Crystal & Space group & Case & Theory & Remark & Result \\
\hline
reaction Ru(C2H5)Cp(CO)* → Ru(C2H5)(CO)* + (Cp)* on Ru(10-11) & - & - & harmonic transition-state theory on optB88-vdW//rev-vdW-DF2 & the same calculation in rev-vdW-DF2 missed its lab check on barriers; only an estimate, as no saddle converged & log10 of the site-normalized backward rate constant in s⁻¹ at unit coverages, 300 °C 9.4 \\
non-crystalline Ta2O5 carrying 4.7 OH per nm² of surface & - & C atom (in C2H5Al; bonded to 3 H and C) of the adsorbed product of the step O-H* + O-AlEt2* → (O)2AlEt* + C2H6 (earlier: AlEt3 monomer binds at O-H and loses Et as C2H6), areal coverage of 0.79 per square nanometer & r2SCAN ΔSCF on r2SCAN+rVV10 geometries & its lab check passed, but had no case like this; one small patch, and a learned potential made the glass; the surface is metastable, as it has a lower form; the product may have lower forms & EB(C 1s) (adsorbate-free surface E_vac = 0, calibrated to one experimental line) 289.06 eV \\
rutile (TiO2) & - & Ti-site Pd, N↑ − N↓ equivalent to 2 μB at q = +2 and 1 μB at q = +1 & hybrid DFT (HSE06) & the same atoms are lower as another defect; depends on the cell's size; such values missed their lab check & effective vibrational quantum ħΩ at charge +2 along the generalized coordinate Q between charge states +2 and +1 22 meV; ΔE_rel at q = +1, initial geometry q = +2 1.03 eV; Huang–Rhys S of the final charge state +1 after a vertical transition at the geometry of charge state +2 37; effective vibrational quantum ħΩ at charge +1 along the generalized coordinate Q between charge states +2 and +1 23 meV; free-to-bound emission linewidth at 0 K (electron capture in charge state +2) 0.45 eV \\
interstitial-type In defect near the boundary of non-crystalline Al2O3 on non-crystalline InGaZn4O7 & - & 4.7 Å into the amorphous InGaZn4O7 from interface 2, bonded to 5 O at charge +3, Fermi level at the VBM of amorphous InGaZn4O7, against tetragonal In & DFT (r2SCAN) & one site in one model; includes a wider rearrangement of the stack; the defect moves or rebonds away from this site; not checked against measurements & defect formation energy in charge state +3 -3.51 eV \\
ordered In0.5Al0.5P & No. 115 & Al-site Re & G₀W₀@r2SCAN + r2SCAN relaxation energies & spin-orbit coupling matters here, and is left out; less sure for a partly filled d or f shell; not converged with the cell's size; not checked against measurements & transition level ε(+/0) measured from the VBM 0.90 eV; transition level ε(0/-) measured from the VBM 1.92 eV \\
gaseous InClBr & - & name: bromochloroindium & binary-encounter-Bethe (BEB) theory on G0W0 levels//ωB97X-D3(BJ) & this method missed its lab check & peak total electron-impact ionisation cross-section 12.1 Å² \\
alpha-quartz SiO2 & P3221 & N on O's site next to interstitial F, net spin 1 μB at charge +1 and 0 μB at charge 0 & DFT (r2SCAN) & from an extrapolated curve; such barriers missed their lab check, and real ones can be far lower & classical hole capture barrier at charge 0 from the configuration coordinate diagram 0.02 eV; Eb (Marcus), hole capture, q = 0 0.03 eV \\
corundum (Al2O3) & - & O-site Te, spin magnetic moments of 1 and 0 μB in charge states +3 and +2, respectively, metastable in charge state +3 & HSE06 + one-dimensional multiphonon theory & one charge is never the lowest (negative U); the repulsion is overstated; depends on where the coupling is taken; such values missed their lab check badly, and real capture can be far faster & hole trapping cross-section at 300 K, direct multiphonon mechanism, trap charge +2 before capture 6.2e-22 cm²; hole trapping cross-section at 150 K, direct multiphonon mechanism, trap charge +2 before capture 1e-23 cm²; hole trapping cross-section at 450 K, direct multiphonon mechanism, trap charge +2 before capture 5.7e-21 cm²; hole trapping coefficient at 300 K via direct multiphonon emission, trap charge state +2 prior to capture 5e-15 cm³/s; apparent activation energy Eσ for hole capture at charge +2, from the cross-section near 300 K 0.15 eV \\
amorphous oxide with a metal composition of In:Ga:Zn = 1:4:1 & - & Ga atom (neighbours O at 1.82, 1.84, 1.96, 2.07 and 2.26 Å; nearest metal Zn at 2.97 Å; 2.34 Å from the defect) at interstitial H (charge +1; as a hydroxyl; nearest metals Ga at 2.3 Å, Zn at 2.4 Å, Zn at 2.4 Å, Ga at 2.7 Å and Ga at 3.0 Å) & HSE06 on r2SCAN geometries & such values missed their lab check; a learned potential made the glass & quadrupole interaction constant C_Q of the ⁷¹Ga nucleus -39.6 MHz; quadrupolar asymmetry parameter ηQ 0.09 \\
wurtzite AlN co-doped with Zn (16.7% of cation sites) and Ti (16.7% of cation sites) & - & uniform switching path through layered-hexagonal, (0001) film, ε_biax = -2%, one quasirandom Al32Zn8Ti8N48 cell & DFT (PBEsol) & not checked against measurements & switching barrier Eb 443.2 meV per formula unit; energy of the switched state referenced to the as-built state, dopants staying on the same sites -2.0 meV per formula unit; spontaneous polarization Ps (half the switched charge along c) 138.3 μC/cm² \\
diamond cubic Si & No. 227 & substitutional S adjacent to a H interstitial defect, charge 0, spin 1/2, about C3v symmetry, nucleus: S with 3 Si at 2.33 to 2.34 Å, part of the defect, 2.33 Å from the atom with the most spin & r2SCAN on HSE06 geometries & the cell is far too small for this state & ³³S NQCC 23.4 MHz; net spin within the atom's Voronoi cell 0.038 electrons \\
regular near-interface Si-Si bond in SiO2/Si(001) after F addition (model 2) & - & 1.9 Å on the silicon side of interface no. 1 & HISS & one site in one model; the passivant doesn't stay bonded at the defect; the defect moves or rebonds away from this site; its rebonding leaves an atom further out short of a bond; the same calculation in HSE06 missed its lab check & energy of the +1/-1 charge transition level above the valence-band maximum of silicon 1.24 eV \\